First-principles data

Lu7Pd2Te2 (Imm2), geometry optimized at the r²SCAN level, axis convention a < c < b; r2SCAN+SOC; ballistic conductance per area (across the (111) plane) 0.412 ×10¹⁵ S/m²
TaN (P-6m2), free-standing 0.72 nm thick (0001) film, 5 atomic layers thick, Ta-terminated top and bottom, top side covered with 6.7 ordered H adatoms per nm², current in the [1-100] direction at 300 K; DFT-r2SCAN (remark: not checked against measurements; magnetic here, unlike the bulk, perhaps spuriously; functionals differ widely on its moments; not relaxed again in its lowest spin state; another spin state competes); ballistic conductance per width (Fermi level shifted by -0.2 eV) 5.58 G₀/nm; ballistic conductance per width (Fermi level shifted by -0.1 eV) 4.75 G₀/nm; ballistic conductance per width (Fermi level shifted by +0.1 eV) 3.01 G₀/nm; ballistic conductance per width (Fermi level shifted by +0.2 eV) 2.61 G₀/nm
Pca2₁ Hf0.5Zr0.5O2 with Sc on 12.5% and Mo on 6.25% of the cation sites, all stresses relaxed to zero, one SQS model Hf13Zr13Sc4Mo2O64, homogeneous (not domain-wall) switching with polar and spacer layers swapped; DFT-r2SCAN (remark: the same calculation in r2SCAN+rVV10 missed its lab check; another path to the same state is lower; real films switch at far lower fields); intrinsic coercive field from the path's steepest slope (forward) 10.2 MV/cm; intrinsic coercive field from the path's steepest slope (backward) 11.5 MV/cm
baddeleyite-type (P21/c) Hf0.5Zr0.5O2 with 3.12% of O sites left empty and no charge compensation of the vacancies, Hf16Zr16O62 SQS supercell, one configuration, matched to the polar phase's (001) plane at -2% biaxial strain, own lowest-energy orientation; r2SCAN+rVV10; volume per cation site 33.50 Å³; mean in-plane stress (positive if tensile) -9.5 GPa